r2SCAN meta-GGA run on AgBa2O4 in No. 139, (001) slab, thickness t = 6.4 Å finished: vacuum work function = 3.5 eV